Calculated properties

crystal	symmetry	case	theory	remark	result
a-SiO<sub>2</sub> slab with 4.1 surface OH per nm²	-	reaction O-H* + Hf(NMe2)4 → O-Hf(NMe2)3* + HNMe2 (Hf(NMe2)4 = tetrakis(dimethylamido)hafnium) at a full inhibitor layer of pivalic acid (bound by tBuCOOH + OH* → C5H9O2* + H2O; 2.8 per nm²), surface cell area 1.45 nm²	optB88-vdW//r²SCAN+rVV10	not checked against measurements; one patch of a glass that a learned potential made; the slab has a lower form	reaction energy from the separated reactants to the adsorbed products -0.89 eV; reaction energy to the fully separated products, referenced to the separated reactants -1.49 eV
clean W(110) surface	-	reaction Mo(cht)(CO)3 → Mo(cht)(CO)2* + CO* (Mo(cht)(CO)3 = tricarbonyl(cycloheptatriene)molybdenum), surface cell area 1.13 nm²	RPBE//r²SCAN+rVV10	r2SCAN+rVV10 missed its lab check on barriers; the adsorbed molecule has a nearly broken bond	ΔE‡ (from the adsorbed state) 0.48 eV
dissociative attachment of an electron to an isolated Zn(OSiH<sub>3</sub>) molecule yielding SiH<sub>3</sub>O⁻ and atomic Zn	-	-	PBE0-D3(BJ)//ωB97X-D3(BJ)	not checked against measurements	thermochemical threshold at 0 K -1.06 eV
the gas-phase dissociative electron attachment e⁻ + HiPr-amd → CH3CHNC(CH3)NHCH(CH3)2⁻ + CH3	-	parent molecule: N,N'-diisopropylacetamidine	B2GP-PLYP-D3(BJ)//ωB97X-D3(BJ)	not checked against measurements	thermochemical threshold at 0 K 3.08 eV
polar orthorhombic (Pca21) ZrO<sub>2</sub> with Y on 12.5% of the cation sites and compensating vacancies on 3.12% of the O sites	-	stress-free, one Zr<sub>28</sub>Y<sub>4</sub>O<sub>62</sub> SQS, monodomain, 1 = long axis, 3 = polarization direction with fluorite as the nonpolar reference	DFT-r2SCAN	not checked against measurements; a more distorted form of the stress-free polar phase is lower	C11 327 GPa; C22 361 GPa; C33 374 GPa; C23 130 GPa; C13 109 GPa; C12 135 GPa
zircon-type HfO<sub>4</sub>Si	-	H<sub>i</sub> migration, path: the lowest for long-range travel along one line, charge +1	DFT-r2SCAN	not checked against measurements	migration barrier 0.37 eV; activation volume for migration (positive when the barrier increases with pressure) -0.1 Å³; ∂E<sub>m</sub>/∂ε<sub>biax</sub> in the (001) plane, tensile strain positive 17 meV/%; smallest signed change in migration barrier per unit tensile strain over all orientations, uniaxial stress along [100] 7 meV/%; largest (most positive) strain coefficient of the migration energy among orientations, under uniaxial tension along [100] 9 meV/%
amorphous In-Ga-Zn-O (In:Ga:Zn = 5:1:3)	-	O atom (bonded to 2 In and 1 Ga; 3.46 Å from the defect) at an O vacancy holding one H (charge +1; as H on metal; the missing O was bonded to 2 In, 1 Ga and 1 Zn; nearest metals In at 2.0 Å, In at 2.2 Å, Zn at 2.5 Å, Ga at 2.8 Å and Zn at 3.6 Å)	DFT-r2SCAN	such values missed their lab check; a learned potential made the glass; the structure isn't a minimum in HSE06	nuclear quadrupole coupling constant C_Q of ¹⁷O 5.22 MHz; EFG asymmetry parameter η 0.54
NiCl<sub>2</sub>(10-14) slab	-	reaction Ni* + Cl* + Hdmae(g) → Ni(dmae)* + HCl(g) (dmae = 2-dimethylaminoethoxide) at a top Ni atom (originally bonded to 5 Cl), 1.44 nm² supercell	rev-vdW-DF2//r²SCAN+rVV10	not checked against measurements	reaction energy for uptake of the ligand -0.58 eV
MgCu2-type Pt<sub>2</sub>Y	-	cell and coordinates from the r²SCAN meta-GGA	DFT-PBEsol	-	average Fermi velocity 4.70 ×10⁵ m/s
2H-AlN	-	N<sub>i</sub>, charge +1, spin 1, about Cs symmetry, nucleus: N with 1 N at 1.27 Å and 2 Al at 1.90 to 1.92 Å, part of the defect and with the most spin, mean of 2 alike	DFT-HSE06	-	nitrogen-14 hyperfine interaction tensor eigenvalue closest to zero 8.31 MHz; ¹⁴N principal hyperfine coupling constant (middle by magnitude) -13.3 MHz; ¹⁴N HFC tensor principal value of greatest magnitude 35.6 MHz; core spin-polarisation contribution to the ¹⁴N Fermi contact term -22.7 MHz
thermal ALD of Mo<sub>3</sub>Si on Si-terminated Mo<sub>3</sub>Si(110) using MoF<sub>6</sub>, Si<sub>2</sub>Cl<sub>6</sub> and H<sub>2</sub> in sequence	-	doses: 10 Pa for 2 s then 100 Pa for 10 s then 100 Pa for 10 s, with 5 s purges	a mean-field microkinetic model on RPBE//rev-vdW-DF2 (worse than guessing on published processes)	this model missed its lab check; saturation is unsure, as dense layers rebuild the surface; no growth of Mo3Si; that may be false, as this functional puts deposition too far uphill	net growth per cycle of molybdenum at a deposition temperature of 200 °C 0.00 atoms/nm²; net growth per cycle of silicon at a deposition temperature of 200 °C 0.00 atoms/nm²; net growth per cycle of molybdenum at a deposition temperature of 300 °C 0.00 atoms/nm²; net growth per cycle of silicon at a deposition temperature of 300 °C 0.00 atoms/nm²; net growth per cycle of molybdenum at a deposition temperature of 400 °C 0.10 atoms/nm²; net growth per cycle of silicon at a deposition temperature of 400 °C 0.00 atoms/nm²
Si–N bond-breaking reaction between HF and Si(OH)<sub>2</sub>-NH in the Si3N4 model ring Si(OH)<sub>2</sub>NH(SiH<sub>2</sub>NH)<sub>2</sub> under aqueous conditions	-	with 3 extra explicit water molecules and 1 M etchant, via an associative route	LC-ωPBE-D3(BJ)/SMD//B3LYP-D4	this method missed its lab check	Gibbs free energy of the reactant complex relative to the separated reactants at 25 °C 25.5 kJ/mol; Gibbs free energy change at 25 °C from the separated reactants to transition state 1 (Si-F bond-forming step) 41.4 kJ/mol; free energy of the adduct intermediate relative to the isolated reactants at 25 °C -8.1 kJ/mol; G<sub>rel</sub>(TS2) at 25 °C (Si–N bond rupture, isolated reactants = 0) 0.8 kJ/mol; G<sub>rel</sub> of the product complex (25 °C, reference: infinitely separated reactants) -36.4 kJ/mol
clean Si(001)-2×1 with one As atom at the nearest top-layer site of the same type, not bonded to the site	-	reaction GeH4(g) → GeH3* + H* (dissociative adsorption) at the two atoms of one dimer (bare Si and bare Si), 2.36 nm² supercell	transition-state theory on HSE06-D3(BJ)//r²SCAN+rVV10	r2SCAN+rVV10 missed its lab check on barriers	log10 of the reaction rate per free site in s⁻¹ from the gas at 1 Torr and 400 °C 3.7; log10 of the reaction rate per free site in s⁻¹ from the gas at 1 Torr and 600 °C 3.6; log10 of the reaction rate per free site in s⁻¹ from the gas at 1 Torr and 800 °C 3.5; log10 of the reaction rate per free site in s⁻¹ from the gas at 1 Torr and 1000 °C 3.5; log10[k(400 °C)/s⁻¹], starting from the adsorbed state 9.9; log10[k(600 °C)/s⁻¹], starting from the adsorbed state 10.4
gaseous RuCpH	-	name: (cyclopentadienyl)hydridoruthenium	B2GP-PLYP-D3(BJ)//ωB97X-D3(BJ)	not checked against measurements	vertical IE 7.44 eV; first adiabatic ionization energy 7.15 eV
SiI3CH2CHCH2 adsorbed on Si-terminated IrSi(011) (axes b < a < c)	-	-	detailed balance with unit sticking on rev-vdW-DF2	this method missed its lab check on binding energies	log10 k<sub>des</sub> (s⁻¹) at 200 °C 3.7; log10 k<sub>des</sub> (s⁻¹) at 300 °C 6.6; log10 k<sub>des</sub> (s⁻¹) at 400 °C 8.5
process GaBrI(g) + e⁻ → GaI(g) + Br⁺(g) + 2e⁻	-	-	B2GP-PLYP-D3(BJ)//ωB97X-D3(BJ)	not checked against measurements	thermochemical threshold at 0 K 13.34 eV
an interstitial O2 molecule in amorphous In-Ga-Zn oxide (In:Ga:Zn = 2:1:2)	-	charge -2, as a peroxide ion, with O bonded to Zn at 2.14 Å, In at 2.28 Å, In at 2.62 Å, and O bonded to Zn at 1.96 Å, Ga at 2.06 Å	DFT-r2SCAN	a learned potential made the glass; in a larger cell the conduction band may take its electrons	interatomic distance in the O–O bond 1.484 Å; highest defect-mode frequency in the harmonic, fixed-host approximation 866 1/cm; avg. Bader charge per atom of that O -0.69 e
interstitial H in amorphous Ga-Zn oxide (Ga:Zn = 1:2)	-	mean over 14 sites with 2 Zn around the site	DFT-HSE06	a learned potential made the glass; not checked against measurements; in r2SCAN it would probably ionise first at some sites	lowest barrier for a single H hop between metal atoms, charge state -1 0.76 eV
Ag in place of one Si atom 4.4 Å below the Si-terminated tetragonal WSi2(112) surface	-	-	RPBE on rescaled rev-vdW-DF2 geometries	the same calculation in rev-vdW-DF2 missed its lab check on pure metals	formation energy of substitutional Ag on the Si site (referenced to the elemental solids) 3.00 eV
3C-CSi	F-43m	Pd<sub>Si</sub>, defects of charge +2 at 1×10²⁰ cm⁻³, 300 K, single-mode relaxation time approximation, no scattering by free electrons or holes	r²SCAN + T-matrix and Boltzmann transport	this method missed its lab check on dopants that give free carriers; the defect's scattering is probably a little low; may not be converged in the phonon mesh	frequency below which phonons carry 50% of the heat 2.2 THz; mean free path below which phonons carry 50% of the heat 1500 nm
dangling bond of N3≡Si• type near the Si<sub>3</sub>N<sub>4</sub> interface with both polar faces of GaN	-	1.0 Å into the amorphous Si3N4 from interface 2, the N face, (000-1), of GaN against Si3N4, total charge 0, reaction: Si• + H2 → Si-H + H	r²SCAN+rVV10	one path at one site in one model; not checked against measurements	E<sub>IS</sub> − E(DB⁰) − E(H<sub>2</sub>, gas) 0.00 eV; E<sub>TS</sub> relative to neutral DB + H<sub>2</sub>(g) 0.56 eV; reaction energy referenced to isolated reactants, with the products fully separated 0.67 eV
a-HfO<sub>2</sub> slab with 6.7 surface OH per nm²	-	reaction O-H* + HfCl4 → O-HfCl3* + HCl at a full inhibitor layer of butylamine (bound by BuNH2 + OH* → C4H10N* + H2O; 4.2 per nm²), less one molecule per cell,, surface cell area 1.19 nm²	r²SCAN+rVV10	not checked against measurements; one patch of a glass that a learned potential made	reaction energy from the separated reactants to the adsorbed products -0.99 eV
process SO<sub>2</sub>Cl(g) + e⁻ → SO<sub>2</sub>(g) + Cl⁺(g) + 2e⁻	-	-	ωB97M-V//ωB97X-D3(BJ)	not checked against measurements	thermochemical threshold at 0 K 13.41 eV
H-terminated Ge(111) (one H per surface Ge atom)	-	etch step (*Ge)3GeH + H2(g) → (*Ge)2GeH2 + *GeH (H2 breaking the Ge-Ge back bond), cell area 1.25 nm²	transition-state theory on r²SCAN+rVV10	this method missed its lab check on barriers	log10 of the reaction rate per free site in s⁻¹ from the gas phase at 1 Torr and 25 °C -41.9; log10 of the reaction rate per free site in s⁻¹ from the gas phase at 1 Torr and 250 °C -21.9; log10 of the reaction rate per free site in s⁻¹ from the gas phase at 1 Torr and 600 °C -11.3